Within r²SCAN, SnCd4S3Se2 [C2/m] is found to have an average of the 6 shortest interatomic distances from the Sn site of 2.883 Å.